First-principles data

Compound & Space group & Functional & Lowest photon energy with direct absorption coefficient α_dir ≥ 1 μm⁻¹ [eV] & Computed absorption edge offset above E_g [eV] & Lowest photon energy with direct absorption coefficient α_dir ≥ 10 μm⁻¹ [eV] & α_direct at λ = 589 nm [per μm] & Ideal solar cell efficiency for a 0.5 μm thick absorber with direct absorption only [%] \\
\hline
Br4IK5 & No. 139 & r²SCAN shifted to the HSE06 gap with spin–orbit coupling & 5.15 & 0.33 & 6.16 & 0.00 & 0.0 \\